MACE-MPA-0 (machine-learned potential) run on Cd2Al4S7O [R3m] finished: highest zone-centre vibration of the computed cell = 435.1 cm⁻¹, energy of mixing from CdAl2O4 and CdAl2S4 in the Fd-3m structure = 87.98 meV/atom